First-principles data

## SrCo2Ga2 in #139
r²SCAN results
Co quadrupolar coupling constant C_Q (absolute value): 16.9 MHz
position of the highest-frequency peak in the cobalt NQR spectrum: 3.61 MHz
principal EFG component V_zz at the Ga site: 7.58 ×10²¹ V/m²
Ga-site field-gradient asymmetry parameter: 0.00
Ga quadrupolar coupling constant C_Q (absolute value): 31.3 MHz
position of the highest-frequency peak in the gallium NQR spectrum: 15.7 MHz